monoclinic NaSiB₃O₇ (space group #4) | r2SCAN+rVV10 | mass density 2.98 g/cm³ | cohesive energy E_c 6.38 eV per atom
rhombohedral Sr₂₆SiO₂₇ (space group #160) | r²SCAN | incompressibility 86 GPa
tetragonal thallium gallium thorium selenide (TlGaThSe₄) (space group #125) | r²SCAN | magnetization M 0.0 Bohr magnetons per atom
rhombohedral Ga₂(SeO₄)₃ (space group #148) | r2SCAN+rVV10 | electron effective mass for density of states calculations 0.51 mₑ | hole DOS mass 14.00 mₑ | minimum energy separation to the next conduction band for states near the CBM 1.72 eV | lightest principal electron mass 0.52 mₑ | electron effective mass in the heaviest direction 0.53 mₑ | abs(E_c↑ − E_c↓) 0.00 eV
monoclinic rubidium titanium nitride (RbTi₃N₄) (space group #14) | r²SCAN | formation energy per atom -1.5 eV per atom
rhombohedral Ag₆(TeO₆)(O₂) (space group #148) | r²SCAN | modulus of elasticity in shear 11 GPa | modulus of elasticity 30 GPa
trigonal cobalt gallium rhodium telluride (Co₂Ga₂Rh₃Te₈) (space group #164), (0001) surface plane | r2SCAN+rVV10 | work function Φ 4.0 eV
Sc5Ir4Ga (space group Cmmm), face: (0 1 0) | r²SCAN | surface energy of the most stable (010) termination 1.38 J m-2 | WF of the (010) termination with the lowest surface energy 3.60 eV
Ca4NdV3O13 (space group P-3) | r2SCAN+U | incompressibility 75 GPa
rock-salt LiF | r2SCAN+rVV10 | incompressibility 80 GPa; vs lab value: bulk modulus = 70 GPa (300 K)
NaLaSb2O7 (space group Imma) | HSE | theoretical minimum direct band gap 0.62 eV
tetragonal CdIn₂GeP₄ (space group #121) | HSE | theoretical electronic band gap 1.6 eV
monoclinic barium yttrium fluoride (Ba₂YF₇) (space group #15) | r²SCAN | STH level depth 4.58 eV | self-trapped hole (STH) binding energy 1.98 eV
orthorhombic titanium molybdenum nitride (TiMoN₂) (space group #44) | r²SCAN | incompressibility 334 GPa
tetragonal lithium thallium calcium oxide (LiTlCa₂O₄) (space group #139) | r2SCAN+rVV10 | modulus of elasticity in shear 68 GPa | modulus of elasticity 168 GPa
rhombohedral NaSc₆SiBr₁₂ (space group #148) | r²SCAN | volume 28 Å³/atom